Compound; Space group; System; Theory; Remark; Result
HfTiGe2; R-3m; -; r²SCAN; -; "lattice parameter a 3.761 Å; c lattice constant 18.19 Å; density ρ 8.305 g/cm^3; average nearest-neighbour interatomic distance 2.625 Å"
WSeTe; C2/m; -; optPBE-vdW; -; D(E) averaged from about 0.2 eV below to about 0.2 eV above EF 0.265 states/eV per atom
Ag2MgSe4Si; I-42m; -; vdW-DF-cx; -; wavenumber of the lowest-lying optical phonon at the Brillouin zone centre (negative if imaginary) 18.53 1/cm
CoNiSiZn; F-43m; -; HSE12s; -; calculated electronic band gap 0.00 eV
HgSTe3Zn3; P3m1; -; HSE06; -; me* 0.11 m0
C7Si6Sn; R3m; -; PBEsol; -; "S-wave velocity of the polycrystalline material 6.342 km s⁻¹; θD from elastic constants 933.9 K"
AgCaP; P63/mmc; -; PBEsol; -; largest normal-mode wavenumber at the simulation cell's Brillouin-zone center 315.1 1/cm
CsKNaSb; P-3m1; uniaxial strain ∥ [11-20]: -1.5%; PET-OMat-S (machine-learned potential); without LO-TO splitting; highest-frequency Γ mode without LO–TO splitting 146 1/cm